Simulation summary

Si2CGe (P3m1), boron-for-carbon substitution, 1 of 9 replaced
functional: GGA-PBE
substitution energy: -1.51 eV

rock-salt ZnO (Fm-3m), Cu substituting for Zn, 1 in 16
functional: GGA-PBEsol
remark: doubtful
substitution energy: 2.05 eV